Calculated properties

HSE06 gives CsRb2BiO4 (space group I-42m) (remark: doubtful) a directionally averaged hole effective mass (harmonic mean) of 4.114 m_e.

r2SCAN gives RbAu2PSe4 (space group I222) (under biaxial strain of +2.25% in the (001) plane) a directionally averaged hole effective mass (harmonic mean) of 0.695 m_e, an E_strained − E_unstrained of 4.246 meV atom⁻¹ and a half-trace of the in-plane stress tensor (compression negative) of 1.004 GPa.

MS2 predicts that MgCu2SiSSe3 (space group Cm) (under biaxial strain of +0.8% in the (001) plane) has a directionally averaged hole effective mass (harmonic mean) of 0.547 m_e.

r2SCAN predicts that AgYS2O8 (space group C2/m) (remark: doubtful) has a directionally averaged hole effective mass (harmonic mean) of 3.305 m_e.

PBEsol gives wurtzite-stannite CZGeS (space group Pmn21) ([010] axis strained uniaxially by -1.6%) a directionally averaged hole effective mass (harmonic mean) of 0.345 m_e, an E_strained − E_unstrained of 1.485 meV atom⁻¹ and a uniaxial stress σ (positive in tension) of -1.544 GPa.

vdW-DF-cx gives ordered Cd0.6Zn0.4Se0.6Te0.4 (space group Cm) ([100] axis strained uniaxially by -0.75%) a directionally averaged hole effective mass (harmonic mean) of 0.432 m_e.

WC gives BaBiSe2F (space group P4/nmm) (remark: doubtful) a directionally averaged hole effective mass (harmonic mean) of 0.311 m_e.

r2SCAN gives SrNb2S6 (space group P-31m) a directionally averaged hole effective mass (harmonic mean) of 0.646 m_e and an optical transition energy (median) of 2.769 eV.